| formula | space group | case | functional | remark | result |
|---|---|---|---|---|---|
| substrate-free HfO₂ film with a thickness of 2 cation layers, cut parallel to the (111) plane of the polar Pca21 crystal | - | polar axis c, with 1 × (F⁻ added on the positive face and O replaced by F on the negative face) per 45 Å² cell | r²SCAN+rVV10 | not checked against measurements; the k-mesh can miss a band edge | electron affinity (from the bulk band edge, polarization's positive face) 2.97 eV; electron affinity (from the bulk band edge, polarization's negative face) 2.34 eV |
| 4H-SiC | P63mc | interstitial Fe, 4H polytype, charge +1, spin 3/2, about C3v symmetry, nucleus: Si with 4 C at 1.81 to 2.01 Å and 1 Fe at 2.15 Å, 2.15 Å from the atom with the most spin, mean of 3 alike | PBEsol on HSE06 geometries | - | net spin on the atom (in its Voronoi cell) 0.024 electrons |
| CH₂ adsorbed on the CH₃-precovered (8.5 nm⁻²), Al/Ni-terminated NiAl(110) surface | - | 0.94 nm² cell | RPBE//rev-vdW-DF2 | the same calculation in rev-vdW-DF2 missed its lab check on clean surfaces; the layer rearranges into a higher form than its reference, and a lower one may exist | formation energy (against CH4(g) and H2(g)) 2.79 eV; change in adsorption energy from the clean surface (positive if weaker) 0.83 eV |
| a-InGaZnO₄ (low density, 4.75 g/cc) | - | O atom (bonded to 3 In; to 4 In without the defect; 3.60 Å from the defect) at an O vacancy (charge 0; the missing O was bonded to 1 In, 1 Ga and 1 Zn; nearest metals In at 1.5 Å, Zn at 1.7 Å, Ga at 2.7 Å, Zn at 2.9 Å and Zn at 3.5 Å) | r2SCAN meta-GGA | not checked against measurements; a learned potential made the glass; includes a lasting rearrangement of the glass; with the core hole its sign may differ | initial-state O 1s binding-energy shift (relative to its element's mean in the defect-free film) -0.42 eV; initial-state O 1s binding-energy shift (relative to the same atom without the defect) -0.61 eV |